DFT results

We ran r2SCAN+rVV10 on triclinic PdBrCl3 [#1] and found that its [011] hole mass is 2.0 m_0, its hole effective mass at 5° from the a* axis is 6.7 m_0 and its hole effective mass along a direction 9° from [01−1] is 33 m_0.
When monoclinic RbNb(AsO4)2 [#12] is calculated with r2SCAN shifted to the HSE06 gap, the index of refraction along b at a wavelength of 589 nm is 1.79, the refractive index at 589 nm for light polarized at 22° to a is 1.81 and the RI at 589 nm (27° from the c axis) is 1.83.